DFT results

Q: What does HSE06 give for MnN [I4/mmm]?
A: The electronic density of states near the Fermi level (within about 0.4 eV) is 0.215 states/eV per atom and the largest single-site spin moment (m_max) is 3.567 Bohr magnetons.
When MnN (θ, tetragonally distorted rocksalt, I4/mmm) is measured, the ordered moment is 3.3 μB (for Mn, 298 K, neutron powder diffraction).

Q: What does r2SCAN give for La2Cu2Ga [C2/m]?
A: The electronic density of states near the Fermi level (within about 0.4 eV) is 0.804 states/eV per atom.